methylated amorphous SiO2 with 2.8 Si-CH3/nm² and 1.4 OH/nm² (model of SiOCH), reaction C3H9Si* + H2 → C3H10Si + H* at a full inhibitor layer of hexamethyldisilazane (bound by SiMe3(NHSiMe3) + H* → SiC3H9* + SiC3H11N; 0.7 per nm²), 1.45 nm² cell, gas at 10 Pa; transition-state theory on HSE06-D3(BJ)//r²SCAN+rVV10 (remark: r2SCAN+rVV10 missed its lab check on layers' densities and losses; one patch of a glass that a learned potential made; the slab may have a lower form); Arrhenius activation energy referenced to the adsorbed state at 250 °C 2.62 eV; log10(k/s⁻¹) from the adsorbed state at 250 °C -14.7; lg(k_rev/s⁻¹), T = 250 °C -4.0; Arrhenius desorption energy E_des of the gaseous product, T = 250 °C 0.46 eV; base-10 logarithm of the product desorption rate constant in s⁻¹ at 250 °C 11.3; log10 of the fraction of impinging molecules that react at 250 °C -27.5
gaseous PdH2, name: palladium dihydride; ωB97M-V//ωB97X-D3(BJ) (remark: a species has a lower, rearranged form); energy of the rearranged cation relative to the cation at the neutral geometry -2.83 eV; energy change on structural relaxation of the anion after vertical electron attachment -0.19 eV